{"formula": "interstitial H2 in amorphous Ga-Zn-O (Ga:Zn = 1:1)", "case": "mean over sites beside voids", "xc": "r2SCAN + transition-state theory", "remark": "a learned potential made the glass; not checked against measurements", "log10 rate constant (s⁻¹) for the lowest-barrier conversion of H2 into one metal-bound H and a hydroxyl, q = 0, T = 100 °C": 4.0, "log10 rate constant (s⁻¹) for the lowest-barrier conversion of H2 into one metal-bound H and a hydroxyl, q = 0, T = 250 °C": 6.2, "log10 rate constant (s⁻¹) for the lowest-barrier conversion of H2 into one metal-bound H and a hydroxyl, q = 0, T = 400 °C": 7.4}
{"formula": "α-gallium oxide", "case": "Al in an interstitial position (Al_i)", "xc": "hybrid DFT (HSE06)", "remark": "a further charge may be stable; a lower state may be missing; this method missed its lab check", "upper limit of the stable charge-state range [e]": 3, "lowest stable defect charge state [e]": 0.00}
{"formula": "(C2H5)C5H5(a) → (C2H5)C5H4(a) + H(a) on ruthenium (0001)", "case": "EtCpH: 1-ethylcyclopentadiene", "xc": "rev-vdW-DF2", "C-H separation at the saddle point for the dissociating bond [Å]": 1.46, "magnitude of the imaginary frequency at the transition state in the rigid-slab approximation [cm^-1]": 888, "net Bader charge on the adsorbate in the activated complex [e]": -0.35, "E_ZPE(TS) − E_ZPE(IS) [eV]": -0.11}
{"formula": "a shorted capacitor of polar (Pca21) Hf0.5Zr0.5O2 (001) between SrO-ended SrVO3(001) electrodes", "case": "8 cation planes thick, ordered alloy, cubic perovskite SrVO3 strained to fit the film, abrupt single-domain model, polarization counted from cubic fluorite, at the interface that the polarization points away from", "xc": "r2SCAN+rVV10", "remark": "not checked against measurements; the electrode is strained by up to 6.8%", "interfacial separation (outermost film cations to first electrode plane) [Å]": 3.18, "intralayer buckling of the electrode's 1st layer [Å]": 0.30, "QTAIM charge per unit area on the closer half of the electrode [e/nm²]": 2.49, "mean O Bader charge (outermost O sites of the film) [e]": -1.33, "max. height of film O above the film's terminating cation layer [Å]": 1.23}
{"formula": "α-quartz silica", "case": "silicon–oxygen divacancy (V_Si–V_O), charge +1, spin 1/2, about C1 symmetry, nucleus: Si with 4 O at 1.60 to 1.64 Å, 4.33 Å from the atom with the most spin", "xc": "hybrid DFT (HSE06)", "remark": "this charge is never the stable one; the isotropic part lacks core polarization", "²⁹Si a_iso [MHz]": 1.43, "anisotropic ²⁹Si hyperfine constant b (A∥ = a + 2b) [MHz]": -0.28}
{"formula": "Ga dangling bond back-bonded to three As atoms near the Al2O3/In0.5Ga0.5As(110) interface", "case": "1.1 Å into the In0.5Ga0.5As from interface 1, the upper (110) face of In0.5Ga0.5As against Al2O3", "xc": "hybrid DFT (HSE06)", "remark": "one site in one model; a charge may be bound only by the small cell; this method failed its lab check on Si and SiC", "U_eff (q = 0) [eV]": -0.19}
{"formula": "ion-pair production in the gas phase (e + TiF(OH) → TiF⁺ + OH⁻ + e)", "xc": "r2SCAN-D4//ωB97X-D3(BJ)", "remark": "not checked against measurements", "thermochemical reaction threshold ΔE(0 K) [eV]": 10.69}
{"formula": "atomic O adsorbed on β-Si3N4(0001) with 6.0 Cl and 6.0 NH per nm²", "case": "coverage 0.67 per nm², reacted: OCl (with Cl from the surface, on Si)", "xc": "HSE06-D3//r2SCAN+rVV10", "remark": "not checked against measurements; other products may be lower", "ΔE_ads, reactive, from the gas phase (exothermic < 0) [eV]": -2.59}
{"formula": "bare a-InGaZnO4", "case": "C atom (bonded to 3 H and C; one of 3 alike) of intact adsorbed dicobalt hexacarbonyl tert-butylacetylene, coverage 0.86 per nm²", "xc": "PBEsol ΔSCF on r2SCAN+rVV10 geometries", "remark": "its lab check passed, but had no case like this; one small patch, and a learned potential made the glass", "E_B(C 1s) (adsorbate-free surface E_vac = 0, calibrated to one experimental line) [eV]": 290.19}
{"formula": "LuAl intermetallic", "sg": "Pbcm", "case": "r2SCAN structure, axes c < a < b", "xc": "hybrid DFT (HSE06)", "ρ₀λ product along a (constant mean free path approximation) [×10⁻¹⁶ Ω m²]": 34.2, "b-axis ρ₀λ figure of merit in the constant-mean-free-path approximation [×10⁻¹⁶ Ω m²]": 29.4, "ρ₀λ product along c (constant mean free path approximation) [×10⁻¹⁶ Ω m²]": 16.7, "resistivity-mean free path product ρλ in the constant-λ approximation (from the orientationally averaged conductivity) [×10⁻¹⁶ Ω m²]": 24.4}
{"formula": "SiH4 adsorbed on fluorinated monoclinic HfO2(001), with 7.6 bridging F per nm²", "case": "coverage 0.95 per nm², intact", "xc": "RPA+rSE@PBEsol//r2SCAN+rVV10", "remark": "not checked against measurements; one of several forms of this termination; the surface is metastable, as it has a lower form", "ΔE_ads (negative means binding) [eV]": -0.46}
{"formula": "adsorbate-free Mo (110) facet", "case": "surface Mo atom (bonded to 10 Mo, and to O and C of the adsorbate; 0.1 Å above the adsorbate-free surface's top heavy atom; one of 3 alike) beside intact adsorbed Mo(CO)6, coverage 0.89 per nm²", "xc": "PBEsol ΔSCF on r2SCAN+rVV10 geometries", "remark": "its lab check passed, but had no case like this; partly dissociated, with a bond stretched by over 18%", "Mo 3d5/2 XPS peak position on a Fermi-referenced binding-energy scale calibrated with one measured line [eV]": 227.94, "ΔE_B(Mo 3d5/2) relative to the substrate line [eV]": 0.04}
{"formula": "rutile phase of TiO2", "case": "(110) film strained 50% of the way to the lattice of IrO2, space group Cmm2", "xc": "r2SCAN+rVV10", "remark": "not checked against measurements", "deformation energy vs. the unstressed lattice [meV per formula unit]": 43.4, "in-plane stress (σ_xx + σ_yy)/2 (tensile positive) [GPa]": 5.1, "in-plane lattice-mismatch strain via basal parameter a (negative if compressive) [%]": -1.20, "in-plane film strain due to the mismatch in c (positive if tensile) [%]": 3.56}
{"formula": "single Sc atom on Se-deficient freestanding monolayer 1H-MoSe2, one Se atom removed from the top surface", "case": "where it lands from below", "xc": "r2SCAN+rVV10", "remark": "this method missed its lab check", "height above the mid-plane of the sheet [Å]": -2.94}
{"formula": "electron-induced dipolar dissociation of gaseous RuF(CO)3 into F⁻ and Ru(CO)3⁺", "xc": "r2SCAN-D4//ωB97X-D3(BJ)", "remark": "not checked against measurements", "thermochemical reaction threshold ΔE(0 K) [eV]": 8.66}
{"formula": "an O vacancy near the interface of amorphous HfO2 on amorphous InGaZnO4", "case": "6.7 Å into the amorphous InGaZnO4 from interface 2, total charge +1, reaction: H in the O vacancy → the vacancy + H on a nearby anion", "xc": "DFT (r2SCAN)", "remark": "one path at one site in one model; only H's modes are counted; not checked against measurements", "ZPE correction to the forward barrier (H) [eV]": -0.068, "zero-point energy contribution to the forward reaction barrier for deuterium [eV]": -0.048, "change in reverse barrier height due to zero-point energy, H case [eV]": -0.184, "zero-point energy correction to the reverse barrier for deuterium [eV]": -0.130, "reaction-energy shift from zero-point motion for ¹H [eV]": 0.116, "ΔZPE of reaction for D [eV]": 0.082}